formula & space group & method & compression modulus [GPa] \\
\hline
NbF3 & Pm-3m & r²SCAN & 103 \\
SrRh2Si2 & I4/mmm & r²SCAN & 92 \\
Ba3 Ni1 O5 Sr1 & #129 & r2SCAN+U & 85 \\
La3 Mn1 O7 & #63 & r²SCAN & 123 \\
Cu1 F6 Mn1 & #2 & r2SCAN+U & 39 \\
HfTaNb2 & Fm-3m & r²SCAN & 160 \\
Bi1 In2 K2 Sb1 & #8 & r2SCAN+rVV10 & 24 \\
Cu2 O11 Ta3 Ti1 & #9 & r2SCAN+U & 182 \\